formula	symmetry	case	functional	remark	result
F_O in low-density a-InGaZnO4 (5.53 g/cm³)	-	average over sites	r²SCAN + transition-state theory	a learned potential made the glass; not checked against measurements; a lower hop is often missed; one hop doesn't show how mobile it is	log10 of the F jump frequency per second via the lowest-barrier path, q = +1, at 100 °C -5.5; log10 of the F jump frequency per second via the lowest-barrier path, q = +1, at 250 °C -0.2; log10 of the F jump frequency per second via the lowest-barrier path, q = +1, at 400 °C 2.8
w-AlN	-	Y_Al-Si_Al, charge -1, atom: Y with 5 N at 2.16 to 2.94 Å and 1 Si at 2.72 Å, part of the defect	r2SCAN	-	ground-state q_Bader(Y) 1.85 e
HfZrO4	Pc	C on O's site next to Si on Hf's site, polar orthorhombic phase, Hf and Zr in alternate (001) planes, charge +2, on the O site with 2 Hf at 2.12 to 2.24 Å and 2 Zr at 2.15 to 2.26 Å, atom: C with 2 O at 1.45 to 1.50 Å, 1 Si at 1.87 Å and 2 Zr at 2.43 to 2.82 Å, part of the defect	r2SCAN	-	ground-state q_Bader(C) -0.14 e
amorphous phase of Y2O3	-	reaction Y-O + H2 → Y-H + H-O of one molecule with one Y-O bond, for cleavage of one 2.29 Å bond selected for a low transition-state energy, where the attacked Y has 6 O neighbors and the departing O has 3 Y neighbors, with angles of 104° and 151° to the bond at that O	rev-vdW-DF2 on r²SCAN+rVV10 geometries	barely checked against measurements; a learned potential made the glass; probably about 0.2 eV too low, to judge by coupled cluster on molecules; the search is unsure in glasses with a metal; includes the molecule's move from another atom, where it may react more easily; next to no barrier is left with zero-point energy; the attacked bond doesn't fully break	E_TS − E(lowest state of the molecule beside the bond) 0.05 eV